Computed values

## Ta2Cr4Zn3C3 in C2/c, #15
DFT (r2SCAN) results
C 2p PDOS per atom integrated over occupied states: 3.3
mean energy of the filled carbon 2p states measured from the Fermi level: -5.02 eV

## KSn5Br11 in C2/m, #12
r2SCAN+rVV10 results
K 3p PDOS per atom integrated over occupied states: 6.0
band center ε_3p − E_VBM of occupied K states: -13.74 eV
Sn 5s PDOS per atom integrated over occupied states: 1.9
band center ε_5s − E_VBM of occupied Sn states: -5.12 eV
Sn 5p PDOS per atom integrated over occupied states: 1.5
Br 4p PDOS per atom integrated over occupied states: 5.4

## C6H4Cu2N4S2 in P21/c, #14
r2SCAN+rVV10 results
H 1s PDOS per atom integrated over occupied states: 0.6
band center ε_1s − E_VBM of occupied H states: -7.59 eV
S 3p PDOS per atom integrated over occupied states: 4.4
band center ε_3p − E_VBM of occupied S states: -4.34 eV

## Zn2InGa2 in I4/mmm, #139
DFT (r2SCAN) results
Ga 4s PDOS per atom integrated over occupied states: 1.3
mean energy of the filled gallium 4s states measured from the Fermi level: -6.07 eV
Ga 4p PDOS per atom integrated over occupied states: 2.4
mean energy of the filled gallium 4p states measured from the Fermi level: -3.90 eV